First-principles data

With PBE0@PBE, we obtain for Al6P5As (P-4m2, No. 115) (under 1 GPa pressure) a calculated energy band gap of 2.7 eV.